With r2SCAN, we obtain for amorphous SiOₓ (x = 1.5) containing one interstitial Ru atom (charge state q = 0, lowest-energy site per supercell, averaged over supercells) (remark: this method missed its lab check; the glass is a bond-switching model) a distance from Ru to its nearest atom of 2.13 Å.
Calculations on one H2 molecule in amorphous SiO_x (x = 1.5) in a supercell of composition Si$_{44}$O$_{66}$ (closest guest–host pair H···O at 2.05 Å, in one cell's bottleneck, bounded by a ring of 8 Si plus 6 O and centred 2.05 Å from the nearest atom of the glass without the guest) with r²SCAN+rVV10 (remark: not checked against measurements; the glass is a bond-switching model) yield a barrier to permeation (highest point of the easiest path through the glass, relative to the free gas) of 0.49 eV, a barrier to diffusion (highest point of the easiest path through the glass, relative to the lowest site) of 0.63 eV and a zero-point correction to the barrier to permeation of 0.14 eV.
With scalar-relativistic r²SCAN, we obtain for the isolated neutral Nb–Ta diatomic system (interaction energy as a fraction of the bare internuclear repulsion, lowest state identified) (remark: not checked against measurements) a screening function (0.8 Å apart) of 0.0110, a screening function (0.9 Å apart) of 0.00738 and a screening function (1 Å apart) of 0.00490.
Calculations on the aqueous cleavage of the Ge-H bond of Ge(SiH3)2F-H (a cluster model of SiGe) by water (3 further explicit waters, in pure water, associative path) with ωB97M-V/C-PCM//B3LYP-D4 (remark: this method missed its lab check; ωB97M-V's barriers for Ge and SiGe are far above those from measured etch rates) yield a Gibbs energy barrier at 25 °C (largest rise from the reactants or any minimum reached first) of 144.7 kJ/mol and a log10 of the Eyring rate per bond in s⁻¹ (25 °C, in pure water) of -12.6.